Calculated properties

## BaNi4O7 (barium nickel oxide) (P63/m)
TM results
electronic density of states near the Fermi level (within about 0.4 eV): 0.345 states/eV per atom
spin polarization near the Fermi level: -77.30 %
largest local magnetic moment (spin contribution): 1.548 μ_B

## intermetallic MgSc5Ni3Au3 (Imm2), with the lattice vectors of MgSc5Cu3Ni3
DFT (r2SCAN) results
electronic density of states near the Fermi level (within about 0.4 eV): 0.571 states/eV per atom